When BaSr2PbO in P4/mmm is calculated with PBE+D3(BJ), the bulk modulus is 41 GPa.
When Si2GeC in No. 115 is calculated with PET-MAD-S 1.6 (machine-learned potential), the bulk modulus is 124 GPa.
We ran DFT (PBE) on half-Heusler LiCdAs in F-43m and found that its bulk modulus is 48 GPa.
We ran PET-OMAD-S+D3(BJ) (machine-learned potential) on Ga6TeS2Se3 in No. 150 and found that its bulk modulus is 36 GPa.
When LaCo2Ge in No. 166 is calculated with DFT (LDA), the bulk modulus is 113 GPa.
We ran MACE-MPA-0 (machine-learned potential) on FeCoSi4 in No. 166 and found that its bulk modulus is 163 GPa.
When Ag3Cu3Sn2 in No. 6 is calculated with MACE-MPA-0 (machine-learned potential), the bulk modulus is 72 GPa.
We ran MACE-MPA-0+D3(BJ) (machine-learned potential) on BiSb3Se2Te4 in No. 6 and found that its bulk modulus is 34 GPa.
We ran MACE-MPA-0 (machine-learned potential) on BaPbSn2O6 in No. 225 and found that its bulk modulus is 127 GPa.
We ran DFT (PBE) on beta-magnesium silicide and found that its bulk modulus is 55 GPa. In the lab, it shows a bulk modulus of 55 GPa (Voigt average from measured stiffnesses).
When Al5In3Ga4As12 in No. 1 is calculated with PET-OMat-S (machine-learned potential), the bulk modulus is 59 GPa.
When MnFe5 in No. 10 is calculated with MEAM (force field), the bulk modulus is 164 GPa.
When ordered InAs0.75Sb0.25 in No. 215 is calculated with DFT (LDA), the bulk modulus is 56 GPa.
We ran DFT (PBE) on Pt2GeSi in Pmma and found that its bulk modulus is 160 GPa.
When Ti5Ni3Si8 in No. 6 is calculated with MACE-MPA-0 (machine-learned potential), the bulk modulus is 138 GPa.
We ran PET-OMat-S (machine-learned potential) on SnGe3Si4C8 in No. 160 and found that its bulk modulus is 174 GPa.
When BaScAlB2O7 in No. 146 is calculated with DFT (PBEsol), the bulk modulus is 82 GPa.
We ran PET-OMAD-S (machine-learned potential) on ordered PdSe1.25S0.75 in No. 146 and found that its bulk modulus is 94 GPa.
When AgTe2Se in No. 139 is calculated with MACE-MPA-0 (machine-learned potential), the bulk modulus is 50 GPa.
We ran DFT (PBEsol) on CaMgTe2 in P3m1 and found that its bulk modulus is 30 GPa.
We ran SevenNet-l3i5 (machine-learned potential) on HfZr2N3 in No. 139 and found that its bulk modulus is 247 GPa.
When Pb3Si2GeC6 in P31m is calculated with DFT (r2SCAN), the bulk modulus is 142 GPa.
We ran DFT (PBEsol) on CuSn4 in No. 68 and found that its bulk modulus is 62 GPa.
We ran DFT (PBEsol) on Si3GeSn2 in No. 44 and found that its bulk modulus is 67 GPa.
We ran SevenNet-l3i5 (machine-learned potential) on AlGaI6O18 in P3 and found that its bulk modulus is 27 GPa.
We ran WC on aluminum sulfide in No. 167 and found that its bulk modulus is 101 GPa.
When ordered Sc0.5Al0.5N in No. 59 is calculated with PET-OMat-S+D3(BJ) (machine-learned potential), the bulk modulus is 232 GPa.
We ran PET-MAD-S 1.6 (machine-learned potential) on HfZrN2 in P-6m2 and found that its bulk modulus is 224 GPa.
When ordered Hf2.5Zr0.5N2 in No. 6 is calculated with PET-MAD-S 1.6 (machine-learned potential), the bulk modulus is 182 GPa.
We ran DFT (PBEsol) on ScAl2Ga3As6 in No. 157 and found that its bulk modulus is 67 GPa.
We ran MACE-MPA-0 (machine-learned potential) on Cu2CdSnO4 in No. 12 and found that its bulk modulus is 93 GPa.
When Cd5Hg3SSeTe6 in P1 is calculated with Stillinger-Weber (force field), the bulk modulus is 45 GPa.